Simulation summary

non-SCC DFTB (tight binding) gives cubic diamond (carbon) (-1% equibiaxial strain in (111)) a strain-induced change in total energy of 4.994 meV/atom and a mean in-plane stress σ∥ (positive = tensile) of -14.44 GPa. In the lab, NbSnS2 (P63/mmc) at ambient pressure shows a density of 5.51 g/cm³ (X-ray density, X-ray powder diffraction). In the lab, NbSnS2 (hexagonal, Sn-intercalated NbS2, P63/mmc) at ambient pressure shows a = 3.324, c = 17.37 Å. r2SCAN gives NbSnS2 (niobium tin sulfide) [P63/mmc] (P = 1.5 GPa) a lattice parameter a of 3.318 angstrom, a lattice constant c of 17.32 angstrom, a theoretical density of 5.545 g/cm3, a mean nearest-neighbor separation of 2.544 angstrom, a shortest center-to-vertex distance in the Nb coordination polyhedron of 2.468 angstrom and a distance from niobium to the furthest atom in its first coordination sphere of 2.468 angstrom.